Simulation summary

formula; space group; theory; largest lasting moment of a d shell in the paramagnet [μB]; largest instantaneous moment of a d shell [μB]
MnCo3Ga2; Cmmm, no. 65; PBEsol+DMFT; 3.426; 3.610